Simulation summary

Crystal  Case  Theory  Remark  Result
SiO2 on GaN(1-100)  O atom (bonded to 1 Si at 1.60 Å and 1 Ga at 1.83 Å with an angle of 126°; 5.1 Å from the defect's centre; 0.9 Å into the amorphous SiO2 from the interface) at an N vacancy (charge -1; 3.4 Å into the GaN from the interface) in a stack  r2SCAN ΔSCF on HSE06 geometries  atoms' shifts narrowly missed their lab check; one small model of the interface  core-level O 1s binding-energy shift (relative to the same atom without the defect) -0.47 eV
amorphous phase of ZrSiO₄  reaction Si-O + H2 → Si-H + H-O of one molecule with one Si-O bond, at the bond with the lowest-energy activated complex found  PBE0-D3(BJ) on r2SCAN+rVV10 geometries  barely checked against measurements; a learned potential made the glass; probably about 0.2 eV too low, to judge by coupled cluster on molecules; the search is unsure in glasses with a metal; the attacked bond doesn't fully break  activation barrier (from the molecule's lowest state beside the bond) 1.35 eV
(3OH + H₂O)/AlN(0001) with one adsorbate on each top-layer Al  Mo atom (bonded to 2 O and 2 Cl, and to O of the surface) of intact adsorbed MoO2Cl2, at a coverage of 1.00/nm²  HSE06 ΔSCF on r2SCAN+rVV10 geometries  its lab check passed, but had no case like this; the slab has an unscreened polarization field; the surface is metastable, as it has a lower form; the slab's own field lowers the top's lines by roughly 0.55 eV against the substrate's; its calibration, in a metal, may not carry over; less sure, as electrons probably drifted into a level that the hole pulls down; functionals disagree widely; less sure for a transition metal in a compound  core-level Mo 3d5/2 binding energy (from the vacuum level of the adsorbate-free surface, calibrated to one measured line) 238.51 eV
alpha-quartz germanium oxide  Y replacing Ge, total spin moment of 1 μB in the 0 charge state and 0 μB in the -1 charge state  HISS  the same atoms are lower as another defect; such values missed their lab check  vertical emission energy if radiative (electron capture at charge 0) 2.25 eV; vertical photoionization energy (electron release from charge -1) 5.91 eV; vertical emission energy if radiative (hole capture at charge -1) 1.00 eV; vertical photoionization energy (hole release from charge 0) 4.67 eV
wurtzite ZnO with Si on 4.17% of the cation sites and compensating vacancies on 4.17% of the cation sites  stress-free, one quasi-random Zn44Si2O48 cell, uniform polarization reversal through the layered hexagonal structure  r2SCAN meta-GGA  not checked against measurements  switching barrier 108.2 meV per formula unit; energy of the reversed state relative to the start, with the dopants left in place 0.0 meV per formula unit; spontaneous polarization (half the charge switched along c) 85.2 μC/cm²
hydroxylated monoclinic ZrO₂(1̄11) (bridging OH density 4.5 nm⁻²)  band of the Hf-O stretch of O bonded to Hf and three Zr (mixed with the Zr-O stretch of O bonded to Hf and three Zr; Zr-O stretch of O bonded to Hf and Zr; one mode per cell) at the reacting site before the step O-HfCl3* + H2O → O-HfCl2(OH)* + HCl (earlier: HfCl4 binds at O-H and loses Cl as HCl), in-plane cell area of 1.3 nm²  GGA-PBEsol  -  mean length of the stretching bonds 2.092 Å
gas-phase dissociative ionization e⁻ + VH(NHMe)3 → V(NHMe)3 + H⁺ + 2 e⁻  -  CCSD(T)//ωB97X-D3(BJ)  not checked against measurements; some of this molecule's thresholds have a large triples correction  thermochemical threshold energy at 0 K 16.19 eV
reaction SiH₂I₂* → SiHI₂* + H* on Si-terminated TaSi₂(101̄2) precovered with 3.9 N(CH₃)₂ per nm²  in-plane cell area 1.53 nm²  harmonic transition-state theory on optB88-vdW//rev-vdW-DF2  the same calculation in rev-vdW-DF2 missed its lab check on clean surfaces' barriers; the surface itself rearranges; the layer rearranges into a higher form than its reference, and a lower one may exist; the barrier may be far too high, as the top wasn't joined to the reactant; no saddle, as the path falls straight to the products  log10 of the backward rate constant in s⁻¹ (300 °C, per site at unit coverages) 5.9
Ti(N(CH3)2)3Cp adsorbed on Si-terminated C54-TiSi2(111) precovered with 8.8 Si per nm²  in-plane cell area 1.82 nm²  rev-vdW-DF2  the search may have missed a lower arrangement of the layer  net Bader charge on the adsorbate -0.04 e; work function change on adsorption -1.38 eV; highest harmonic wavenumber of the adsorbate 3151 cm-1
Ti at the Σ17 (410)[001] symmetric tilt grain boundary in fcc Cu  1.26 solute atoms per nm²  GGA-PBEsol  the same calculation in r2SCAN missed its lab check  segregation energy from its most stable site in bulk Cu (negative if bound) (most stable site) -0.81 eV
amorphous SiO₂ bearing 2.1 trimethylsiloxy (OSiMe3) groups and 2.1 OH per nm²  F atom (in C2HF3O2; bonded to C; one of 3 alike) of reacted CF3COOH (turned into C3H4F3O2 (with CH3 from the slab, on Si)), at a coverage of 0.69/nm²  r2SCAN ΔSCF on r2SCAN+rVV10 geometries  not checked against measurements; one small patch, and a learned potential made the glass; the surface is metastable, as it has a lower form; other products may be lower  core-level F 1s binding-energy shift (relative to F bonded to C in gaseous CF3COOH) -1.61 eV; initial-state part of the F 1s shift (relative to F bonded to C in gaseous CF3COOH) -0.93 eV; final-state (screening) part of the F 1s shift (relative to F bonded to C in gaseous CF3COOH) -0.68 eV
CHF₃ adsorbate on a clean GaN(101̄0) substrate  not dissociated, surface concentration 1.01E14 cm-2  rev-vdW-DF2//r2SCAN+rVV10  not checked against measurements  adsorption energy (negative if bound) -0.42 eV
reactant-side complex (gas-phase silylation, PtCl₂(CO)₂ + Si₂Cl₆ → Pt(SiCl₃)Cl(CO)₂ + SiCl₄)  total electron spin 0  ωB97M-V//ωB97X-D3(BJ)  not checked against measurements  enthalpy at 298 K relative to the separated reactants -20.4 kJ/mol
m-hafnium dioxide  C replacing O complexed with an interstitial Li atom, charge 0, spin 1/2, on the O site with 4 Hf at a mean 2.20 Å, about C1 symmetry, nucleus: O with 3 Hf at 2.07 to 2.17 Å and 1 Li at 2.08 Å, 2.79 Å from the atom with the most spin  HSE06 hybrid DFT  -  net p spin on the atom (in its PAW sphere) 0.014 electrons
a-SiOₓ, x = 1.75, with a single Ir interstitial  0 charge state, average over supercells  r2SCAN meta-GGA  the glass is a bond-switching model  net spin moment (at the transition state of migration) 1 μB; distance from Ir to its nearest atom (at the transition state of migration) 2.25 Å; strain energy of the glass (at the transition state of migration) 6.23 eV
bare Co(0001)  C atom (in CH3; bonded to 3 H, and to 3 Co of the surface; one of 3 alike) of the adsorbed product of the step AlMe* → Al* + Me* (earlier: AlMe3 monomer dissociates at its bond to Me, then the fragment gives Me to the face), coverage 1.19 per nm²  PBEsol ΔSCF on r2SCAN+rVV10 geometries  its lab check passed, but had no case like this; the product may have lower forms  core-level C 1s binding energy (from the Fermi level, calibrated to one measured line) 284.02 eV